rev-vdW-DF2 on r2SCAN+rVV10 geometries predicts that Pb adatom on free-standing 1L 1H-WS2 with one top-face S atom exchanged for O (remark: not checked against measurements; assumes that the spin changes freely) has an out-of-plane diffusion barrier across the sheet from the top side, from the landing site of 8.12 eV and a through-layer migration barrier for an atom landing on the lower face, relative to its landing site of 8.01 eV.
r²SCAN gives H interstitial in amorphous In-Sn-Zn-O (In:Sn:Zn = 3:1:2) (average for O sites with 1 In, 1 Sn and 1 Zn nearest neighbors) (remark: a learned potential made the glass; not checked against measurements) an E − ⟨E⟩ over O sites at q = +1 of -0.25 eV.
ωB97M-V//ωB97X-D3(BJ) predicts that the vapor-phase ligand metathesis of NiCl2 with AlI3 giving NiClI and AlClI2 (remark: not checked against measurements) has an enthalpy of reaction at 298 K of -27.5 kJ mol⁻¹, a free enthalpy of reaction ΔrG at 100 °C and 1 bar of -33.7 kJ mol⁻¹, a free enthalpy of reaction ΔrG at 200 °C and 1 bar of -35.5 kJ mol⁻¹, a free enthalpy of reaction ΔrG at 300 °C and 1 bar of -37.3 kJ mol⁻¹ and a free enthalpy of reaction ΔrG at 400 °C and 1 bar of -39.2 kJ mol⁻¹.
PBEsol with a finer k-mesh on r2SCAN+rVV10 geometries predicts that a shorted parallel-plate capacitor made of (0001)-oriented WZ Al0.67Sc0.33N and (111)-oriented, titanium-terminated TiN electrodes (8 cation planes thick, ordered alloy with zigzag chains of the rarer cation, rock-salt TiN strained to fit the film, single domain, with 1/3 F added for each outermost cation at its top interface, polarized toward the top interface) (remark: the same calculation in HSE06 missed its lab check; the electrode is strained by up to 5.6%) has an n-type SBH (polarization away from the interface) of 0.41 eV, a Schottky barrier for electrons ΦBn (P toward the contact) of 1.01 eV, a hole Schottky barrier height with polarization pointing away from the interface of 2.41 eV and a p-type Schottky barrier with polarisation pointing towards the interface of 1.81 eV.
r2SCAN on r2SCAN+rVV10 geometries predicts that Se-site-doped 2H-MoSe2 (P63/mmc) with an atomic ratio C/(Se + C) of 2.08% (6.7×10²⁰ cm⁻³) (bulk layered compound, periodic impurities in the neutral charge state, lattice vectors from r2SCAN+rVV10 before doping, SOC off) (remark: not checked against measurements) has an EC at 0.25 of K→H minus E_CBM (undoped host) of 0.179 eV, a doped-minus-undoped energy of the conduction valley at 0.25 of the way from K to H relative to the conduction band edge of -0.024 eV, an energy of the K valence-band valley below the valence-band maximum in the undoped host of 0.322 eV and a change on doping of the energy by which the K valence valley sits below EV of -0.145 eV.
LAK on r2SCAN geometries gives a Zn atom (with a share of the trapped electrons; neighbours O at 1.93, 2.05 and 2.25 Å; nearest metal Zn at 2.44 Å; 1.53 Å from the defect) at an O vacancy (charge 0; the missing O was bonded to 1 In and 3 Zn; nearest metals Zn at 1.5 Å, Zn at 2.0 Å, Zn at 2.4 Å, In at 2.5 Å and Zn at 3.1 Å) in a-In-Zn-O (cation ratio In:Zn = 1:5) (remark: such values missed their lab check; a learned potential made the glass; the sign means little, as η is near 1) a C_Q(⁶⁷Zn) of 23.7 MHz and an asymmetry parameter of the nuclear quadrupole interaction of 0.99.
PBE0-D3(BJ)/SMD//B3LYP-D4 predicts that aqueous Si-O scission with H3PO4 as the etching species (Si(OH)F2-OSiH3 cluster for SiO2) (microsolvated by 6 extra waters, 1 mol/L etchant, associative route) (remark: this method missed its lab check) has a ΔGRC relative to isolated reactants (T = 25 °C) of 12.5 kJ mol⁻¹, a ΔG of TS1 for Si-O bond formation at 25 °C with respect to the separate reactants of 33.9 kJ mol⁻¹, a G(first intermediate, adduct) − G(separated reactants) at 25 °C of 24.6 kJ mol⁻¹, a Gibbs free energy change from the separated reactants to the second intermediate, an adduct, at 25 °C of 52.0 kJ mol⁻¹ and a relative free energy of the product complex (PC) at 25 °C, with the sum of the isolated reactants set to zero of 26.7 kJ mol⁻¹.
harmonic transition-state theory on rev-vdW-DF2 gives SiH4* + F* → SiH3* + HF* on Ti5Si3(0001) (Si/Ti termination) (remark: this method missed its lab check on barriers; the program warned about an electronic state; a lower path, on which other bonds change too, may exist; a much lower path may exist) a log10(kf/s⁻¹) at 200 °C, per site at unit coverages of -18.1, a log10(kf/s⁻¹) at 300 °C, per site at unit coverages of -12.5, a log10(kf/s⁻¹) at 400 °C, per site at unit coverages of -8.6 and a 300 °C reverse rate constant per site at unit coverages, log10(k/s⁻¹) of 7.3.
PBEsol ΔSCF on r2SCAN+rVV10 geometries predicts that a Nb atom (in Cl3Nb; bonded to 3 Cl, and to 4 Si and 4 Ni of the surface) of reacted NbCl5 (split into Cl3Nb (on Ni and Si), Cl (on Si) and Cl (on Ni and Si)) on NiSi(010) (clean surface, Pnma indexing, b = shortest axis) (coverage 0.89 × 10¹⁴ cm⁻²) (remark: its lab check passed, but had no case like this; the thin slab distorts; the surface is metastable, as it has a lower form; its calibration, in a metal, may not carry over; other products may be lower; less sure for a transition metal in a compound) has a Nb 3d5/2 core-level binding energy relative to EF (calibrated against one experimental peak) of 203.43 eV.
HSE06 ΔSCF on r2SCAN+rVV10 geometries predicts that a surface Ga atom (bonded to 3 N, and to C of the adsorbate; 0.1 Å above the adsorbate-free surface's top heavy atom; one of 2 alike) beside reacted AlEt3 (split into C2H5Al (on Ga and N) and 2 × C2H5 (on Ga)) on clean GaN(10-10) (coverage 1.01 × 10¹⁴ cm⁻²) (remark: its lab check passed, but had no case like this; other products may be lower) has a Ga 2p3/2 chemical shift referenced to the substrate's own Ga 2p3/2 line of -0.02 eV.
HSE06 on r2SCAN+rVV10 geometries predicts that perovskite CaTiO3 with 2 Na for Ca and 2 Ta for Ti in 8 formula units (one quasi-random cell, stress-free, space group P1) (remark: not checked against measurements) has a calculated energy band gap of 4.1 eV.
ωB97M-V//ωB97X-D3(BJ) predicts that gaseous Mn(OH)(hfac)⁻ (anion of: (hexafluoroacetylacetonato)(hydroxo)manganese) (remark: spin-contaminated) has a 2S+1 (ground state) of 5.
GGA-PBEsol predicts that the band of the antisymmetric Si-C stretch of CH3 bonded to Si (mixed with the rock of CH3 bonded to Si; 2 modes per cell) at the reacting site after the step Ge-H* + SiMe3(NMe2) → Ge-SiMe3* + HNMe2 on hydrogen-terminated germanium (100)-(2×1) with one hydrogen atom at each end of every dimer (A_cell = 1.3 nm²) (remark: not checked against measurements; the product may have lower forms; rough, from few k-points) has a total in-plane IR intensity per cell (both components added) of 28 km/mol.
LAK on r2SCAN geometries predicts that a Ga atom (bonded to 4 O; 3.15 Å from the defect) at an O vacancy holding one H (charge +1; as H on metal; the missing O was bonded to 2 Ga and 1 Zn; nearest metals Ga at 1.6 Å, Zn at 2.4 Å, Ga at 2.4 Å, Ga at 3.1 Å and Ga at 3.1 Å) in a-Ga-Zn-O (cation ratio Ga:Zn = 2:1) (remark: such values missed their lab check; a learned potential made the glass) has a ⁷¹Ga quadrupolar coupling constant C_Q of 15.9 MHz.
r2SCAN with HSE06 band edges gives Bi on Sr's site in cubic SrTiO3 in Pm-3m (in the growth that favours it most, with chemical potentials relative to the elements of 0 eV for Bi and -4.97 eV for Sr) (remark: not checked against measurements) a ΔEf(q = +1) with the Fermi energy at the VBM of -2.29 eV and a formation energy with the Fermi level at midgap of -0.62 eV.
PBEsol ΔSCF on r2SCAN+rVV10 geometries predicts that a Zr atom (bonded to 4 Cl, and to 2 Ge of the surface) of intact adsorbed ZrCl4 on bare Si0.5Ge0.5(100), with buckled dimers (p(2×2)) (coverage 0.82 per nm²) (remark: its lab check passed, but had no case like this; one random arrangement of the alloy; its calibration, in a metal, may not carry over; less sure, as electrons probably drifted into a level that the hole pulls down; less sure for a transition metal in a compound) has an EB(Zr 3d5/2) (adsorbate-free surface E_vac = 0, calibrated to one experimental line) of 186.17 eV.
r²SCAN predicts that an H atom (of a hydroxyl; nearest O at 0.993 and 1.86 Å; its O has Zn at 1.99 Å (which has 4 O), Zn at 1.99 Å (3 O), Zn at 2.25 Å (4 O)) at an O vacancy holding two H (charge +2; as one H on metal and a hydroxyl; the missing O was bonded to 4 Zn; nearest metals Zn at 1.9 Å, Zn at 1.9 Å, Zn at 2.1 Å, Zn at 3.2 Å and Zn at 3.4 Å) in a-In-Zn-O (cation ratio In:Zn = 1:3) (remark: such values missed their lab check, which had only other elements; a learned potential made the glass) has a C_Q (e²qQ/h) of ²H of 0.216 MHz and an asymmetry parameter of the nuclear quadrupole interaction of 0.04.
rev-vdW-DF2 predicts that Cu(CF2C(O)CHC(CF3)O)(hfac) adsorbed on Al/Cu-terminated η2-CuAl(001) (axes b < c < a) (hfac: hexafluoroacetylacetonate) (remark: some starts fell apart, so it may be short-lived) has a shortest bond between an Cu atom of the adsorbate and an Cu atom of the surface of 2.40 angstrom, a shortest interfacial Cu–Al bond, adsorbate Cu to surface Al of 2.45 angstrom, a shortest interfacial O–Al bond, adsorbate O to surface Al of 1.80 angstrom, a d_max(O-C) within the adsorbate of 1.35 angstrom, a longest carbon-carbon bond length in the adsorbate of 1.54 angstrom and a r(Cu–O) within the adsorbate of 2.16 angstrom.
r2SCAN+rVV10 on rescaled rev-vdW-DF2 geometries predicts that a substitutional palladium impurity on a host site 2.2 Å below the stepped (211) face of rhodium (remark: the same calculation in rev-vdW-DF2 missed its lab check on pure metals; the slab may have a lower magnetic state) has an E_f(Pd_Rh) with respect to solid Pd and Rh of 0.28 eV and an impurity segregation energy, E(this site) − E(same site type 4.5 Å deep) of -0.04 eV.
r2SCAN+rVV10 predicts that zinc blende Al0.67Sc0.33N with Hf on 8.33% of the cation sites and C on 8.33% of the anion sites (stress-free, one quasi-random Al28Sc16Hf4C4N44 cell) (remark: not checked against measurements) has an energy relative to the wurtzite-type (B4) structure of 147.1 meV per formula unit.
RPBE//rev-vdW-DF2 predicts that TaCl5 adsorbed on I-precovered (4.3 nm⁻²) Al-terminated Al3Ta(110) (lateral cell area: 1.4 nm²) (remark: the same calculation in rev-vdW-DF2 missed its lab check on clean surfaces; it binds differently on the clean surface) has a change in adsorbate binding energy from the clean surface (positive = weakened, negative = strengthened) of 1.71 eV.
LAK on r2SCAN geometries predicts that a Ga atom (bonded to 4 O; 3.25 Å from the defect) at interstitial H (charge +1; as a hydroxyl; nearest metals Ga at 2.4 Å, Zn at 2.5 Å, Ga at 3.1 Å, Ga at 3.2 Å and Ga at 3.3 Å) in amorphous multicomponent oxide with In, Ga and Zn cations in a mole ratio of 1:4:1 (remark: such values missed their lab check; a learned potential made the glass; includes a lasting rearrangement of the glass; the sign means little, as η is near 1) has a ⁷¹Ga quadrupolar coupling constant C_Q of -10.6 MHz.
RPBE on rescaled PBEsol geometries predicts that adsorbed atomic Cl on the (110) surface of W in Im-3m (unreconstructed, with the step along [1-11], on the vicinal (5 4 -1) surface with terraces 11.6 Å wide, one Cl per 8.2 Å of step, with Cl at the step, bonded to 2 W of the step's edge) (remark: not checked against measurements) has an E − E(most stable terrace site) of -0.71 eV.
RPBE//rev-vdW-DF2 gives atomic I on Si-terminated tetragonal MoSi2(112) with 2.4 (CH3)3CN per nm² preadsorbed (lateral cell area: 1.65 nm²) (remark: the same calculation in rev-vdW-DF2 missed its lab check on clean surfaces) an adsorption energy ΔE_ads (exothermic negative) of -1.73 eV.
HISS gives oxygen vacancy with incorporated sulfur near the interface between amorphous HfO2 and the amorphous SiO2 beneath it (at a depth of 0.3 Å in amorphous HfO2 from interface 1) (remark: one site in one model; a metastable level in HSE06; the same calculation in HSE06 missed its lab check) a +1/0 CTL referenced to the VBM of amorphous HfO2 of 1.38 eV.
TASK gives interstitial H near the interface of pseudomorphic In0.5Ga0.5P on GaAs(001) (4.2 Å into the GaAs from interface 1, bonded to 1 As + 1 Ga at charge +1, bonded to 1 Ga at charge -1) (remark: one site in one model; a metastable level in HSE06; its depth differs with its charge; the same calculation in HSE06 missed its lab check) an Et − Ev (0/-1), GaAs of 0.36 eV.
r2SCAN+rVV10 gives a bilayer of H-MoSTe (S-Mo-Te from the bottom) on H-MoSTe (Te-Mo-S from the bottom) in AbA BaB stacking (stacking written from the bottom layer up, anion sites capitalized) (remark: not checked against measurements) a calculated energy band gap of 0.5 eV.
r2SCAN on HSE06 geometries gives the S–N complex (S_C–N_i) in 4H-SiC (4H polytype, charge 0, spin 1/2, on the hexagonal site of C, about C1 symmetry, nucleus: C with 4 Si at 1.86 to 1.90 Å, 1.86 Å from the atom with the most spin) (remark: this charge is never the stable one; rough, as it's sensitive to the k-mesh; in a test radical the isotropic part was over 25% off the all-electron value) an isotropic ¹³C hyperfine coupling constant of 30.9 MHz and a dipolar part of the ¹³C hyperfine interaction, (A∥ − A_iso)/2 of 2.10 MHz.
HISS predicts that interstitial O near the interface of amorphous Al2O3 on amorphous InGaZnO4 (4.1 Å into the amorphous InGaZnO4 from interface 2, bonded to 1 Ga + 1 O + 1 Zn at charge 0, bonded to 1 Al + 2 In + 1 Zn at charge -2) (remark: one site in one model; includes a wider rearrangement of the stack; not converged with the cell's size; its depth differs with its charge; the same calculation in HSE06 missed its lab check) has a U_eff (q = -1) of -0.88 eV.
optB88-vdW//rev-vdW-DF2 gives atomic chlorine on the Ni-terminated (100) surface of δ-Ni2Si (lattice axes b < a < c), precovered with 9.6 O atoms per nm² (lateral cell area: 1.05 nm²) (remark: the same calculation in rev-vdW-DF2 missed its lab check on clean surfaces; the surface itself rearranges; the layer rearranges into a lower form than its reference; may include a further rebuilding of the surface) an adsorption energy ΔE_ads (exothermic negative) of -3.28 eV and a change in adsorbate binding energy from the clean surface (positive = weakened, negative = strengthened) of 0.23 eV.
B3LYP-D4/C-PCM predicts that aqueous-phase scission of the silicon–oxygen bond in Si(OH)2F-OSi(OH)3 (a molecular model for SiO2) by the F⁻ ion (1 explicit waters beyond the reactants, c(etchant) = 1 mol/L, associative) (remark: this method missed its lab check; with so few waters the barrier may be far off) has a rise in G at 25 °C evaluated between the same two points as the ωB97M-V barrier of 60.7 kJ mol⁻¹.
one-shot HSE06 on r2SCAN+rVV10 orbitals and geometries predicts that a free-standing (100) slab of nonpolar orthorhombic (Pbcn) ZrO2 with 6 cation layers (indexed with a = 5.0 Å, b = 5.6 Å, c = 5.2 Å, 1 × (O → 2 F) per 29 Å² surface cell on each side) (remark: this method missed its lab check; the Pbcn crystal isn't quite a minimum; the k-mesh can miss a band edge) has an ionization energy from the bulk VBM averaged over both surfaces of 9.79 eV.